DFT results

Formula  Case  Method  Mo-O distance (reacting bond in the first reactant) [Å]  Mo-O Mayer bond order (reacting bond in the first reactant)  Hirshfeld charge on the Mo in the first reactant [e]  Si-Cl distance (reacting bond in the second reactant) [Å]  Si-Cl Mayer bond order (reacting bond in the second reactant)  Hirshfeld charge on the Si in the second reactant [e]
gas-phase ligand exchange MoO2(acac)2 + SiH2Cl2 → MoO2(acac)Cl + SiH2ClOC(CH3)(CHC(CH3)(O))  acac: acetylacetonate  ωB97X-D3(BJ)  2.00  0.95  0.93  2.04  1.18  0.35